We ran vdW-DF3-opt2 on a sheet of HfZrS2Se2 (Cm) (2 layers) and found that its computed bandgap is 0.70 eV.
We ran DFT-HSE06 on a (100) slab of NaOsO<sub>3</sub> (Pnma, no. 62) (10.7-Å-thick slab) (remark: doubtful) and found that its workfunction is 5.34 eV.